compound & space group & functional & result \\
\hline
InZr$_{3}$Te$_{6}$ & P2$_{1}$/m, no. 11 & r2SCAN+rVV10 & mean Bader basin volume (In) 27.7 Å³; mean Bader basin volume (Zr) 15.4 Å³; mean Bader basin volume (Te) 38.2 Å³ \\
Rb$_{2}$CuAuBr$_{2}$Cl$_{4}$ & I4/mmm, no. 139 & r2SCAN+rVV10 & mean Bader basin volume (Rb) 28.4 Å³; mean Bader basin volume (Cu) 11.9 Å³; mean Bader basin volume (Au) 18.8 Å³; mean Bader basin volume (Br) 34.3 Å³; mean Bader basin volume (Cl) 28.5 Å³ \\
BaSr5Mg6 & Cmmm & r²SCAN & mean Bader basin volume (Ba) 35.5 Å³; mean Bader basin volume (Sr) 26.0 Å³; mean Bader basin volume (Mg) 47.9 Å³ \\
Y$_{2}$Pt$_{3}$CuSn$_{4}$ & P$\bar{4}$m2, no. 115 & r²SCAN & mean Bader basin volume (Y) 17.3 Å³; mean Bader basin volume (Pt) 26.8 Å³; mean Bader basin volume (Cu) 16.0 Å³; mean Bader basin volume (Sn) 20.8 Å³ \\
TlPbPS$_{4}$ & Pnma, no. 62 & r2SCAN+rVV10 & mean Bader basin volume (Tl) 30.1 Å³; mean Bader basin volume (Pb) 23.6 Å³; mean Bader basin volume (P) 9.8 Å³; mean Bader basin volume (S) 27.8 Å³ \\
Zr$_{5}$In & P$\bar{6}$2m, no. 189 & r²SCAN & mean Bader basin volume (Zr) 22.2 Å³; mean Bader basin volume (In) 27.2 Å³ \\
Y8CP3Se4 & R-3m & r²SCAN & mean Bader basin volume (Y) 15.3 Å³; mean Bader basin volume (C) 23.3 Å³; mean Bader basin volume (P) 30.0 Å³; mean Bader basin volume (Se) 31.8 Å³ \\
BaYBS$_{4}$ & P2$_{1}$/m, no. 11 & r²SCAN & mean Bader basin volume (Ba) 26.4 Å³; mean Bader basin volume (Y) 14.5 Å³; mean Bader basin volume (B) 3.7 Å³; mean Bader basin volume (S) 27.7 Å³ \\